Compound & Case & Functional & Remark & Result \\
\hline
indium vacancy with 2 incorporated hydrogen atoms near the interface of amorphous HfO$_{2}$ on amorphous In$_{3}$GaZn$_{2}$O$_{8}$ & 3.2 Å into the amorphous In3GaZn2O8 from interface 1 & r2SCAN meta-GGA & one site in one model; one charge is only metastable; the glass itself may hold the carrier; the passivant doesn't stay bonded at the defect; the same calculation in HSE06 missed its lab check & thermodynamic transition level ε(+1/0) relative to the valence band maximum of amorphous In$_{3}$GaZn$_{2}$O$_{8}$ -0.18 eV; thermodynamic transition level ε(+1/-1) relative to the valence band maximum of amorphous In$_{3}$GaZn$_{2}$O$_{8}$ -0.12 eV \\
an O vacancy near the interface of amorphous Al2O3 on amorphous In3GaZn2O8 & 0.4 Å into the amorphous Al2O3 from interface 2, at a site bonded to 2 Al + 2 Zn & TASK & one site in one model; one charge is only metastable; a lower structure may be missing; the same calculation in HSE06 missed its lab check & thermodynamic transition level ε(+2/+1) relative to the valence band maximum of amorphous In$_{3}$GaZn$_{2}$O$_{8}$ 3.49 eV; thermodynamic transition level ε(+2/0) relative to the valence band maximum of amorphous In$_{3}$GaZn$_{2}$O$_{8}$ 2.53 eV \\